Formula; Symmetry; Case; Functional; Result
diniobium carbide (Nb2C); P-3m1; -1% biaxial strain parallel to (0001); GGA-PBEsol; strain along the (0001) plane normal 0.607 %
Si4GeCSn2; Cm; -0.75% biaxial strain parallel to (001); GGA-PBEsol; mean atomic volume 20.5 Å³ per atom
Ru3Ge; Pm-3m; constrained to the Fe3Ge lattice; r²SCAN; "density of electronic states g(E) within roughly 0.2 eV on either side of the Fermi level 1.299 states/eV per atom; average v_F 3.265 10⁵ m/s"
WCaBa2S6; I4/m; -; HSE06@PBE; theoretical E_gap 1.22 eV